Computed values

crystal, space group, case, theory, surface energy [J/m2]
AgAl₂Cu₃(11-20) slab, No. 156, 4.1 Å thick, PBEsol, 1.45